With rVV10, we obtain for a sheet of Hf3S2SeTe3 (P31m) (1 monolayer) (remark: doubtful) a work function φ of 4.76 eV.
Calculations on TaCo6Ge6 (P6/mmm) with PET-OMat-S (machine-learned potential) yield a K0 of 176 GPa.
With HISS, we obtain for B4CO4(110) surface (I-4) (thickness t = 8.1 Å) an ionization potential (IP) of 8.58 eV.
Calculations on Ti on the Cu site (site 2 of 2) in Cu2ZnGeTe4 (I-4) (substituted fraction x = 1/8) with DFT-r2SCAN yield an a of 6.079 angstrom, a c-axis length of 12.09 angstrom, an average nearest-neighbor distance at the 4-coordinate dopant site of 2.631 angstrom and an atomic volume change ΔΩ/Ω0 of 2.728 %.